{"compound": "bixbyite indium sesquioxide", "space_group": "Ia3̄", "system": "vacancy–Zr defect pair (V_In–Zr_In), charge -1, spin 1/2, on the In site with 6 O at a mean 2.18 Å and the In site with 6 O at a mean 2.19 Å, about C1 symmetry, nucleus: In with 6 O at 2.12 to 2.22 Å, 2.16 Å from the atom with the most spin", "method": "DD-PBE0 on HSE06 geometries", "remark": "this charge is never the stable one", "quadrupole coupling eQVzz/h of ¹¹⁵In [MHz]": -104, "net spin on the atom (in its Voronoi cell) [electrons]": -0.006}